First-principles data

Q: What does HSE06 hybrid DFT give for a substitutional B dopant complexed with a substitutional O dopant in cubic carbon (Fd-3m, cubic) (charge 0, spin 1/2, about Cs symmetry, nucleus: B with 3 C at 1.56 to 1.58 Å and 1 O at 1.58 Å, part of the defect, 2.81 Å from the atom with the most spin)?
A: The quadrupole coupling eQVzz/h of ¹¹B is 3.53 MHz, the field-gradient asymmetry η is 0.05 and the net spin on the atom (in its Voronoi cell) is 0.002 electrons.

Q: What does r2SCAN on HSE06 geometries give for a Be dopant on a B site complexed with a N monovacancy in cubic boron nitride (charge +1, spin 1/2, about C3v symmetry, nucleus: B with 4 N at 1.55 to 1.61 Å, 2.4 Å from the atom with the most spin, mean of 3 alike)?
A: The quadrupole coupling eQVzz/h of ¹¹B is 0.71 MHz and the net spin on the atom (in its Voronoi cell) is 0.006 electrons.

Task: estimate the HSE06 hybrid DFT result for a B dopant on a Si site complexed with a B dopant on a Si site in 3C-carborundum (F-43m, cubic) (3C polytype, charge -1, spin 1/2, about Cs symmetry, nucleus: B with 4 C at 1.67 to 1.79 Å, part of the defect, 1.67 Å from the atom with the most spin).
Answer: quadrupole coupling eQVzz/h of ¹¹B -0.54 MHz, field-gradient asymmetry η 0.69, net spin on the atom (in its Voronoi cell) -0.006 electrons, net s spin on the atom (in its PAW sphere) -0.004 electrons and net p spin on the atom (in its PAW sphere) -0.011 electrons

Task: estimate the r2SCAN on HSE06 geometries result for a B dopant on a Ga site complexed with a F dopant on a N site in gallium(III) nitride (charge +1, spin 1/2, about C1 symmetry, nucleus: B with 3 N at 1.53 Å, part of the defect, 3.71 Å from the atom with the most spin) (remark: this charge is never the stable one).
Answer: quadrupole coupling eQVzz/h of ¹¹B 3.66 MHz and net spin on the atom (in its Voronoi cell) 0.004 electrons